DFT results

When a neutral Te atom on Ge's site in H-terminated Ge(001)-(2×1) (1.28 nm² surface cell) is calculated with r2SCAN+rVV10, the bond length averaged over all bonds from a second-atomic-layer Te atom to the host lattice is 2.77 angstrom, the average Te–host bond length, third atomic layer, between dimer rows is 2.75 angstrom, the mean Te–host bond length at a layer-4 site between the dimer rows is 2.75 angstrom, the mean bond length of Te to its host neighbors in the fourth layer below a dimer row is 2.70 angstrom, the d_avg of the Te–host bonds with Te in atomic layer 6 is 2.73 angstrom and the mean bond length of Te to its host neighbors in the ninth layer is 2.73 angstrom.